Simulation summary

Crystal  Symmetry  Case  Method  Remark  mh* (harmonic average over directions) [m₀]
tetragonal CaO₃Ti  -  +1.5% axial strain in the [110] direction  SOGGA11  doubtful  1.961
I₄KTl₃  Cmmm, orthorhombic  -  r2SCAN meta-GGA  doubtful  0.403
ordered GeS₀.₂₅Se₀.₇₅  Pm, monoclinic  under uniaxial strain of +2% in the [010] direction, other dimensions fixed  mBJ  -  1.329
CsNa2Sb  Fm-3m  -  OFR2  -  0.275
t-O₂Zr  -  +2.25% [001]/[110] shear strain  r2SCAN meta-GGA  doubtful  1.520
CH3F  P21/c  -  HISS+SOC  doubtful  2.620
C4H20Cl6Ir2O6  P-1  -0.8% biaxial strain in the (001) plane  HSE06+D3(BJ)  doubtful  7.548
ordered SrHf₀.₅Ti₀.₅O₃  Fm3̄m, cubic  at 10 gigapascals  TASK  doubtful  1.196
In2AlPAs2  P3m1  at 3 GPa  GGA-PBEsol  -  0.135
ordered Zn₀.₅Cd₀.₅Te  P4̄m2, tetragonal  -  r2SCAN meta-GGA  -  0.225
Rb2CdZnF6  Fm-3m  -  HLE16  doubtful  1.410
Se2S  P1  -2.4% biaxial strain in the (001) plane  TASK  -  1.932
GeO₂  C2/m, monoclinic  under uniaxial strain of +1% in the [001] direction, other dimensions fixed  r2SCAN meta-GGA  doubtful  3.797
ordered IrSnSe₀.₅S₀.₅  Pc, monoclinic  (010)-plane biaxial strain: +2.4%, cell clamped out of plane  r2SCAN meta-GGA  doubtful  0.299
SnGe5Se5Te  P3m1  -  r2SCAN meta-GGA  -  0.454
C₁₆H₆F₄N₂O₂  P2₁/c, monoclinic  at 2 gigapascals  r2SCAN+D3(BJ)-ATM  doubtful  3.963